Computed values

We ran PET-OMat-S (machine-learned potential) on a neutral native Sc interstitial (Sc_{i}) in half-Heusler ScNiSb (24-atom cell, chemical potentials of the pure elements) and found that its ΔEf is 2.19 eV.
We ran PET-OMAD-S+D3(BJ) (machine-learned potential) on a (11-20) slab of gallium aluminum phosphide (GaAl2P3) (P3m1) (3.9 Å thin film) and found that its surface energy σ is 1.07 J/m².